vanadium (space group Pm-3n); r²SCAN+rVV10; formation enthalpy 0.04 eV/atom
SrGaP (space group Pnma); r²SCAN; bulk modulus 51 GPa
CaTl3 (space group Pm-3m); r²SCAN+rVV10; total magnetic moment per atom 0.00 μ_B/atom
Fe5Co24 (space group I-43m); Meep, on r²SCAN; dense-line contrast of the mask 95.0 %; two-pitch best-focus delta of the mask 12.3 nm
CdZn7Se8 (space group F-43m); an independent-particle absorption spectrum (r²SCAN, shifted to HSE06's gap); theoretical energy of the absorption threshold above the fundamental gap 0.03 eV
HgBeSe2 (space group I-42d); r²SCANh; optical dielectric constant 7.38; min. optical phonon freq. (Γ point) 39 cm⁻¹; ω_max(Γ) with LO–TO splitting 503 cm⁻¹
KZnAs (space group P63/mmc); r²SCAN+rVV10; bulk modulus 38 GPa
CdAlSbTe (space group Pmm2); r²SCAN; formation enthalpy -0.35 eV/atom